Simulation summary

- monoclinic K<sub>2</sub>O<sub>8</sub>Pt<sub>3</sub> (space group C2/m): DFT-r2SCAN (remark: the magnetic order is undecided) total magnetic moment per atom 0.00 μ_B/atom
- orthorhombic Br<sub>3</sub>CdRb (space group Pnma): DFT-HSE06 computed E<sub>gap</sub> 4.09 eV
- cubic AlFe<sub>2</sub>Mo (space group Fm-3m): DFT-r2SCAN lowest energy change on exchanging the positions of two dissimilar atoms 0.88 eV
- Ta4MoSb4 (space group I4/m): DFT-r2SCAN G-modulus 58 GPa, Young's modulus (Y) 145 GPa
- ilmenite-type CuO<sub>3</sub>V (space group R-3): r²SCAN+U total magnetic moment per atom 0.00 μ_B/atom
- CaTi2SnO6 (space group Pmn21), (210) surface: DFT-r2SCAN VBM depth below vacuum 5.90 eV
- hexagonal B<sub>3</sub>Ru<sub>7</sub> (space group P6<sub>3</sub>mc), temperature: 1600: PET-MAD, by classical dynamics at 300 K linear expansion coefficient α at 300 K from uMLIP molecular dynamics 8.2 ppm/°C
- triclinic Hg<sub>7</sub>In<sub>32</sub>IrSe<sub>24</sub> (1-10) surface (space group P1): r²SCAN+rVV10 specific surface energy 0.45 J/m²